Simulation summary

(0001) WMoSe4 surface (P-6m2, hexagonal), Se-terminated, with Mo beneath, from the bulk band edges
functional: HSE
CBM depth below vacuum: 3.9 eV

c-BN, Si-vacancy pair (SiB–VN)
functional: PBE0
remark: v_N can rearrange into a lower defect
E_b (Si_B• + V_N• ⇌ (Si_B–V_N)••, energy cost of separating the pair): 0.52 eV
E_b (Si_B• + V_N× ⇌ (Si_B–V_N)•, energy cost of separating the pair): 2.58 eV
E_b (Si_B• + V_N′ ⇌ (Si_B–V_N)×, energy cost of separating the pair): 4.43 eV
E_b (Si_B× + V_N′ ⇌ (Si_B–V_N)′, energy cost of separating the pair): 6.29 eV
E_b (Si_B′ + V_N′ ⇌ (Si_B–V_N)′′, energy cost of separating the pair): 7.36 eV

zinc-blende ZnSe, Li-Li pair (LiZn–LiZn)
functional: HSE
remark: shallow levels aren't counted
most positive stable charge state: 0 e
lowest stable charge state: -2 e

(010) FePO4 surface (Cmcm, orthorhombic), terminated by a half-occupied layer of Fe, with 2 O beneath
functional: r2SCAN+U
local moment on the iron atoms nearest the surface: 3.83 μB

(10-10) MnSnVF6 surface (P-31c, trigonal), terminated by a half-occupied layer of Sn2F4, with MnV beneath, from the bulk band edges
functional: r2SCAN+U
E_vac − E_VBM: 3.9 eV

(100) Pd5AgP surface (P4/mmm, tetragonal), terminated by a half-occupied layer of Pd2Ag, with Pd3P beneath
functional: r²SCAN
γ_surf: 1.5 J m-2

(21-1) La15GdO24 surface (C2, monoclinic), terminated by 3 O, with 3 O and 6 O beneath, from the bulk band edges
functional: r²SCAN
E_vac − E_VBM: 5.3 eV

MgHgSn2P4 (I-4, tetragonal), vacancy on the Hg sublattice (VHg)
functional: r2SCAN+rVV10 with HSE06 band edges
remark: further charges may be stable
zero-phonon energy for electron capture at a centre of charge +1: 0.74 eV
E_rel (e⁻ capture at q = +1): 0.31 eV
mean energy of the phonons coupled to electron capture by a center of charge +1: 21 meV
lower-bound estimate of the Huang–Rhys parameter S for electron trapping in charge state +1: 15.1
classical activation energy for non-radiative electron capture by a centre of charge +1: 0.14 eV
vertical emission energy for radiative electron capture by the +1 state: 0.42 eV

(0001) Nd3CuSnS7 surface (P63, hexagonal), terminated by a half-occupied layer of S, with Cu beneath, from the bulk band edges
functional: HSE
remark: 4f levels left out
E_vac − E_VBM: 5.7 eV

(0001) Ti6AlSi surface (P-6m2, hexagonal), Ti3Al-terminated, with Ti3Si beneath
functional: r²SCAN
WF: 4.4 eV

AsSe2 (C2, monoclinic), Sb-for-Se substitution (SbSe), multiplicity 4, Wyckoff letter c, fractional position 0.03, 0.28, 0.93
functional: r2SCAN+rVV10 with HSE06 band edges
donor level (0/+1) above E_v: 0.45 eV
donor level (0/+1) below E_c: 1.32 eV
acceptor level (-1/0) above E_v: 0.69 eV
acceptor level (-1/0) below E_c: 1.08 eV

(10-11) Bi6SeO12 surface (R-3, rhombohedral), O-terminated, with Se beneath and, on the other side, O-terminated, with Bi beneath
functional: r²SCAN
mean surface energy γ: 0.52 J m-2
azimuthally averaged mean surface stress (tensile > 0): -0.4 N/m

Rb2LiNbS4 (P-1), (001) surface, ending in Rb over S, from the bulk band edges
functional: HSE
E_vac − E_VBM: 5.0 eV

sinoite (Si2N2O), P-for-Si substitution (PSi)
functional: HSE
remark: some electrons of P_Si(-3) may be the host's own; shallow levels aren't counted
lowest stable charge state: -3 e

Zn2AlO2N (Cmc21, orthorhombic), Tm-for-Zn substitution (TmZn), host decomposition products as atomic reservoirs
functional: r2SCAN with HSE06 band edges
formation energy E_f of the defect with charge +1 for a Fermi level at the top of the valence band: -0.97 eV
formation energy E_f of the defect with charge 0 for a Fermi level at the top of the valence band: 2.29 eV

(10-10) La3CrWO6S3 surface (P63/m, hexagonal), terminated by a half-occupied layer of Cr, with S beneath
functional: r²SCAN
local moment on the chromium atoms nearest the surface: 2.52 μB